DFT results

PBEsol+D3 predicts that monoclinic CuSbI$_4$ (P2/m, #10) has a CBM effective mass of 0.24 m_0. PBE predicts that orthorhombic titanium orthosilicate (C222$_1$, #20) (on the lattice of GeSiO4) has a nearest-neighbor distance averaged over all atoms of 1.672 Å. vdW-DF-C09 gives hexagonal Ta$_5$MoN$_6$ (P-6m2, #187) (+2.4% biaxial strain in the (0001) plane, other dimensions held) a N(E) within ~0.4 eV of E$_F$ of 0.171 states/eV per atom, an E$_{strain}$ of 31.17 meV atom⁻¹ and an average in-plane stress (σ$_{xx}$ + σ$_{yy}$)/2 (tensile > 0) of 18.68 GPa. SevenNet-0+D3(BJ) (machine-learned potential) gives trigonal MgCd$_2$ZnS$_4$ (P3m1, #156) a bulk modulus K of 61 GPa.